amorphous InGaZnO4 with 6.9 OH per nm², surface O atom (bonded to 2 Zn, and to Zr of the adsorbate; 0.3 Å below the adsorbate-free surface's top heavy atom) beside the adsorbed product of the step O-H* + O-ZrCl3* → (O)2ZrCl2* + HCl (earlier: ZrCl4 binds at O-H and loses Cl as HCl), coverage 0.86 per nm² / r2SCAN+rVV10 (remark: one small patch, and a learned potential made the glass; the surface is metastable, as it has a lower form; the product may have lower forms) / shortest O-Zn bond distance 1.92 Å / length of the longest oxygen–zinc bond 2.01 Å / r(O_surf–Zr_ads) 1.95 Å